| compound | symmetry | system | functional | remark | result |
|---|---|---|---|---|---|
| CuAu-ordered GaAlAs2 | P-4m2 | (100) surface | r2SCAN+rVV10 | - | semilocal ionization energy 5.37 eV; depth of the conduction band minimum below the vacuum level in semilocal DFT 3.90 eV |
| monoclinic YIn7Se20 | Cm | (10-1) facet | r2SCAN+rVV10 | perhaps lowered by a distortion | specific surface energy 0.2 J/m^2 |